PBEsol run on wurtzite zinc sulfide, uniaxially strained by +2.4% along [0001], zero transverse strain finished: E_strained − E_unstrained = 4.077 meV atom⁻¹, σ_uniaxial (tensile > 0) = 3.458 GPa
PET-OMat-S+D3(BJ) (machine-learned potential) run on ordered Ge₀.₅Si₀.₅C [P-4m2], (100) in-plane biaxial strain of +2%, no out-of-plane cell relaxation finished: E_strained − E_unstrained = 13.49 meV atom⁻¹, mean in-plane normal stress in the tension-positive convention = 9.352 GPa
SevenNet-l3i5 (machine-learned potential) run on RbYS₂ [R-3m], +0.8% (0001) biaxial strain finished: E_strained − E_unstrained = 0.943 meV atom⁻¹, mean in-plane normal stress in the tension-positive convention = 0.675 GPa
SCAN run on ordered ZnS₀.₅Te₀.₅ [P3m1], +3% (0001) biaxial strain finished: E_strained − E_unstrained = 17.22 meV atom⁻¹, mean in-plane normal stress in the tension-positive convention = 3.686 GPa
PBEsol run on rhombohedral aluminum carbide, (0001) in-plane biaxial strain of +1%, no out-of-plane cell relaxation finished: E_strained − E_unstrained = 2.970 meV atom⁻¹, mean in-plane normal stress in the tension-positive convention = 4.285 GPa
GFN1-xTB (tight binding) run on gray tin (tin), -1% (001) biaxial strain finished: E_strained − E_unstrained = 1.227 meV atom⁻¹, mean in-plane normal stress in the tension-positive convention = -0.590 GPa
PBEsol run on Al₂BP₃ [P3m1], -1.6% (0001) biaxial strain finished: E_strained − E_unstrained = 5.637 meV atom⁻¹, mean in-plane normal stress in the tension-positive convention = -3.299 GPa
r2SCAN run on zinc-blende aluminum phosphide [F-43m], -2% (001) biaxial strain finished: E_strained − E_unstrained = 7.443 meV atom⁻¹, mean in-plane normal stress in the tension-positive convention = -2.965 GPa